Computed values

GaN, K_Ga defect, charge +1, spin 3/2, about Cs symmetry, nucleus: Ga with 4 N at 1.95 Å, 2.79 Å from the atom with the most spin
functional: hybrid DFT (HSE06)
remark: a state with opposed spins is lower; the ground state is unsure; the isotropic part lacks core polarization
Fermi contact term for ⁶⁹Ga: -3.46 MHz
axial hyperfine coupling constant b of ⁶⁹Ga (with A∥ = a + 2b): 0.12 MHz

β-Ga2O3, Sn_Ga–O_i pair, charge 0, spin 1/2, on the Ga site with 6 O at a mean 2.00 Å, about C1 symmetry, nucleus: Ga with 5 O at 1.86 to 2.01 Å, 2.01 Å from the atom with the most spin
functional: DD-PBE0 on HSE06 geometries
remark: this charge is never the stable one; the isotropic part lacks core polarization
Fermi contact term for ⁶⁹Ga: -82.8 MHz
axial hyperfine coupling constant b of ⁶⁹Ga (with A∥ = a + 2b): -1.86 MHz

GaP, O_P–Si_Ga pair, charge +1, spin 1/2, about Cs symmetry, nucleus: Ga with 4 P at 2.36 to 2.39 Å, 3.82 Å from the atom with the most spin, mean of 2 alike
functional: PBEsol on HSE06 geometries
remark: this charge is never the stable one; the isotropic part lacks core polarization
Fermi contact term for ⁶⁹Ga: 57.1 MHz
axial hyperfine coupling constant b of ⁶⁹Ga (with A∥ = a + 2b): 2.02 MHz

zinc-blende GaAs (F-43m), Si on As's site next to a vacancy of As, charge +1, spin 1/2, about Cs symmetry, nucleus: Ga with 4 As at 2.45 to 2.47 Å, 4.02 Å from the atom with the most spin, mean of 2 alike
functional: DD-PBE0 on HSE06 geometries
remark: this charge is never the stable one; the isotropic part lacks core polarization
Fermi contact term for ⁶⁹Ga: 46.9 MHz
axial hyperfine coupling constant b of ⁶⁹Ga (with A∥ = a + 2b): 3.95 MHz